{"compound": "aniline on the clean Cu(110) surface", "system": "intact molecule, surface coverage 0.93 nm^-2", "method": "r2SCAN+rVV10", "length of the shortest adsorbate-to-surface C-Cu bond [Å]": 2.23, "length of the shortest adsorbate-to-surface N-Cu bond [Å]": 2.12, "maximum change in C–C bond length upon adsorption [Å]": 0.028, "largest change in C-N bond length on adsorption [Å]": 0.022}
{"compound": "the reaction Si3H8* → SiH3SiH2SiH2* + H* on Co/Si-terminated CoSi(100) precovered with 13.7 Si per nm²", "system": "1.17 nm² cell", "method": "optB88-vdW//rev-vdW-DF2", "remark": "the same calculation in rev-vdW-DF2 missed its lab check on clean surfaces' barriers", "reaction barrier measured from the adsorbed reactant [eV]": 0.77, "E_TS − E(separately adsorbed products) [eV]": 1.83, "transition-state energy relative to the gas-phase reactant [eV]": 0.08}
{"compound": "first transition state in the aqueous oxidation of the Ge-Ge bond of Ge(OGeH3)2(GeH3)-GeH3 (a cluster model of germanium under its native oxide) by HO2⁻", "system": "3 further explicit waters, etchant at 1 mol/L, multistep oxidation; at this point: Ge-O forms", "method": "ωB97M-V/SMD//B3LYP-D4", "remark": "the vibrations don't confirm a saddle", "WBI(Ge–Ge_leaving)": 0.92, "central Ge atomic charge (IAO) [e]": 0.90, "partial charge on the leaving germanium from intrinsic atomic orbital analysis [e]": 0.24, "Wiberg index for the partially formed Ge-O bond": 0.09}
{"compound": "amorphous Ga-Zn-O with Ga:Zn = 1:2", "system": "O atom (bonded to 1 Ga and 3 Zn; 3.37 Å from the defect) at an O vacancy (charge +2; the missing O was bonded to 4 Zn; nearest metals Zn at 2.2 Å, Zn at 2.6 Å, Zn at 2.8 Å, Ga at 3.1 Å and Zn at 3.3 Å)", "method": "LAK on r2SCAN geometries", "remark": "such values missed their lab check; a learned potential made the glass; includes a lasting rearrangement of the glass", "¹⁷O NMR quadrupolar coupling parameter C_Q [MHz]": -1.66}
{"compound": "baddeleyite (zirconium(IV) oxide)", "system": "selenium replacing oxygen (SeO), net charge +2, at the O lattice position having 3 Zr atoms 2.05 to 2.16 Å away", "method": "r²SCAN", "O Bader charge (one atom, 3.6 Å from the defect center) [e]": -1.36, "Zr Bader charge (one atom, 3.9 Å from the defect center) [e]": 2.67, "O Bader charge (one atom, 4.3 Å from the defect center) [e]": -1.34, "O Bader charge (one atom, 4.6 Å from the defect center) [e]": -1.33}
{"compound": "CH₃CH₂OH(ads) → CH₂CH₂OH(ads) + H(ads) on Mo(110) at a C₆H₆ precoverage of 1.7 nm⁻²", "system": "simulation cell of 1.75 nm² in the surface plane", "method": "r2SCAN+rVV10//rev-vdW-DF2", "remark": "the same calculation in rev-vdW-DF2 missed its lab check on clean surfaces' barriers", "reaction barrier measured from the adsorbed reactant [eV]": 0.71, "E_TS − E(separately adsorbed products) [eV]": 1.30}
{"compound": "the reactant complex of the gas-phase silylation AlF3 + Si2Cl6 → Al(SiCl3)F2 + SiCl3F", "system": "singlet", "method": "PW6B95-D3(BJ)//ωB97X-D3(BJ)", "remark": "not checked against measurements", "enthalpy change from the free reactants at 298 K [kJ mol⁻¹]": -57.0}
{"compound": "a-InGaZnO (In:Ga:Zn = 1:3:6)", "system": "O atom (of a hydroxyl; neighbours Ga at 1.89 Å (which has 4 O), Zn at 2.14 Å (5 O), In at 2.27 Å (5 O); H at 1.005 and 2.28 Å; 1.0 Å from the defect) at two interstitial H from a split H2 (charge 0; as one H on metal and a hydroxyl; the metals nearest to either H are Zn at 1.7 Å, Zn at 1.8 Å, Ga at 2.3 Å, Zn at 2.5 Å and In at 2.7 Å)", "method": "HSE06 on r2SCAN geometries", "remark": "such values missed their lab check; a learned potential made the glass; the sign means little, as η is near 1", "¹⁷O NMR quadrupolar coupling parameter C_Q [MHz]": 3.97, "asymmetry η_Q of the quadrupole coupling tensor": 0.88}
{"compound": "diarsenic triselenide", "space_group": "C2/m, no. 12", "system": "interstitial lithium atom (Liᵢ)", "method": "HSE", "remark": "the carriers may be the host's own; a lower state may be missing; a further charge may be stable; this method missed its lab check", "stable dopant charge state q (the only one) [e]": 1}
{"compound": "titanium monosilicide", "space_group": "Pnma, no. 62", "system": "niobium replacing silicon (NbSi), Δμ_i ≤ 0 and vacancy E_f ≥ 0 as the only bounds on the rich limits, no limits from other compounds", "method": "RPBE on r2SCAN geometries", "remark": "not checked against measurements", "dissolution energy of Nb from bulk Nb (Ti-rich) [eV]": 1.63, "dissolution energy of Nb from bulk Nb (Si-rich) [eV]": 3.11}
{"compound": "neutral Si–N hydrolysis of Si(NH₂)₂(OH)-NHSiH₃ (Si3N4 cluster model) in water", "system": "A-type (associative) path, +1 explicit H2O, neat water", "method": "ωB97M-V/SMD//B3LYP-D4", "remark": "this method missed its lab check; ωB97M-V's Si-N barriers are far below those from measured etch rates", "gas-phase electronic contribution to the activation free energy at 25 °C [kJ mol⁻¹]": 78.1, "contribution of implicit solvation to the free energy of activation at 25 °C [kJ mol⁻¹]": -56.7, "ZPE correction to the activation free energy at 25 °C [kJ mol⁻¹]": 9.3, "thermal correction to ΔH‡ at 25 °C (ZPE not included) [kJ mol⁻¹]": -6.9, "entropic barrier −TΔS‡ at 25 °C [kJ mol⁻¹]": 50.3}
{"compound": "ordered Mg₀.₂₅Zn₀.₇₅Se", "space_group": "P-43m, no. 215", "system": "antimony replacing magnesium (SbMg), alloy with an ordered atomic arrangement", "method": "G₀W₀@r2SCAN + r2SCAN relaxation energies", "remark": "a charge may not be stable; an unsure finite-size correction; the host's gap may be too narrow; not converged with the cell's size; not checked against measurements", "(+3/+2) thermodynamic transition level above the valence band edge [eV]": 0.30}